{"formula": "Pd4Pt5Ag2", "sg": "C2/m", "xc": "r2SCAN", "reflectance (450 nm) [%]": 65, "reflectance (550 nm) [%]": 69, "reflectance (633 nm) [%]": 72, "reflectance (650 nm) [%]": 72}
{"formula": "Na3GaP2", "sg": "No. 72", "xc": "r2SCAN", "shear modulus [GPa]": 14.4, "Young's modulus [GPa]": 36.6, "Poisson ratio": 0.27, "density [g/cm³]": 2.46, "hydrostatic bulk modulus [GPa]": 25.3, "universal anisotropy index": 1.4}
{"formula": "TlBiMgBr6", "sg": "No. 163", "xc": "r²SCAN+rVV10", "calculated least direct gap [eV]": 3.28, "calculated band gap with spin-orbit coupling [eV]": 2.28}
{"formula": "Rh2Ir3Cu", "sg": "No. 15", "xc": "r2SCAN", "colour CIELAB (L*)": 90, "colour CIELAB (a*)": 0.00, "colour CIELAB (b*)": 3, "colour CIELAB (C*)": 3}
{"formula": "Cs5AsP4S12", "sg": "P42/m", "xc": "r²SCAN+rVV10 shifted to the HSE06 gap", "refractive index at 589 nm (across c)": 2.34, "refractive index at 589 nm (along c)": 2.24}
{"formula": "CaMg4Au", "sg": "No. 51", "xc": "r2SCAN", "width of hyperbolic range [eV]": 0.00, "mean interband ε2 from 800 to 2500 nm": 41}
{"formula": "BaAu2SiSe4", "sg": "No. 23", "xc": "r²SCAN+rVV10", "elastic constant (C11) [GPa]": 82.9, "elastic constant (C12) [GPa]": 35.5, "elastic constant (C13) [GPa]": 20.9, "elastic constant (C22) [GPa]": 37.0, "elastic constant (C23) [GPa]": 25.8, "elastic constant (C33) [GPa]": 46.5}
{"formula": "Na4ScNp3N8", "sg": "No. 12", "xc": "r2SCAN", "net spin moment (with spin-orbit coupling) [μB per formula unit]": 1.78}
{"formula": "Ti6NbZn5", "sg": "No. 65", "xc": "r2SCAN", "largest spin moment within a sphere [μB]": 0.35}
{"formula": "InBrF", "sg": "No. 12", "xc": "r²SCAN+rVV10 shifted to the HSE06 gap", "refractive index at long wavelengths": 1.94, "electronic permittivity": 3.78, "refractive index at 589 nm": 2.03, "birefringence at long wavelengths": 0.320, "birefringence at 589 nm": 0.418, "Abbe number": 13}
{"formula": "BaMg2In2", "sg": "P4/mmm", "xc": "r2SCAN", "absorption of a small sphere in water (400 to 700 nm) [μm²/μm³]": 23, "absorption of a small sphere in water (700 to 1350 nm) [μm²/μm³]": 5.2}
{"formula": "Y2Ru5GeB2", "sg": "No. 127", "xc": "r2SCAN", "calculated band gap [eV]": 0.00}
{"formula": "NiSi2", "sg": "No. 64", "xc": "r2SCAN", "bulk modulus [GPa]": 165}
{"formula": "TaNbRhIr", "sg": "No. 119", "xc": "r2SCAN", "states at Fermi level with spin-orbit coupling [per eV per atom]": 0.68, "cohesive energy with spin-orbit coupling [eV/atom]": 6.94}
{"formula": "Nb2V3Pt", "sg": "No. 194", "xc": "r2SCAN", "resistivity times mean free path along worst axis [×10⁻¹⁶ Ω m²]": 16.3}
{"formula": "TlLu2CuS4", "sg": "Cmcm", "xc": "r2SCAN", "electrons per atom (filled shells, Tl 6s)": 1.9, "band centre from the valence band top (filled shells, Tl 6s) [eV]": -4.51, "electrons per atom (filled shells, Tl 6p)": 0.9, "electrons per atom (filled shells, Lu 5d)": 1.9, "electrons per atom (filled shells, Lu 4f)": 14, "band centre from the valence band top (filled shells, Lu 4f) [eV]": -5.09}
{"formula": "Li2PaTaO6", "sg": "No. 14", "xc": "r2SCAN", "distance to the next valence band [eV]": 0.00}
{"formula": "Sr3Au4Sb4", "sg": "No. 71", "xc": "r²SCAN+rVV10", "states at the Fermi level [per eV per atom]": 0.29}
{"formula": "Sr2MgIn3", "sg": "Fmmm", "xc": "r2SCAN", "volume [Å³/atom]": 30.3}
{"formula": "AgCl2F2", "sg": "No. 127", "xc": "r²SCAN+rVV10", "hole mass (in the ab plane) [m_e]": 0.74, "hole mass (along c) [m_e]": 15}
{"formula": "HfZrMnCo", "sg": "F-43m", "xc": "r2SCAN", "electrons per atom (filled shells, Co 3d)": 7.8, "band centre from the Fermi level (filled shells, Co 3d) [eV]": -2.26}
{"formula": "Sr2Pd3Cu", "sg": "No. 194", "xc": "r2SCAN", "mean Bader basin volume (Sr) [Å³]": 17.9, "mean Bader basin volume (Pd) [Å³]": 22.4, "mean Bader basin volume (Cu) [Å³]": 16.8}
{"formula": "CaY2Pd3", "sg": "P4/mmm", "xc": "r2SCAN", "mean interband ε2 from 800 to 2500 nm": 17}
{"formula": "Y6NiAl2", "sg": "No. 189", "xc": "r2SCAN", "unscreened plasma energy of free electrons [eV]": 2.60, "least unscreened plasma energy over polarisations [eV]": 1.50, "lowest plasmon [eV]": 12.97, "sunlight absorbed by an opaque piece [%]": 48, "daylight through a 10 nm film [%]": 30, "width of hyperbolic range [eV]": 0.00}